{"formula": "sodium silver thallium selenide (NaAg2TlSe2)", "sg": "P-3m1, No. 164", "xc": "DFT-HSE06", "theoretical minimum direct band gap [eV]": 0.717}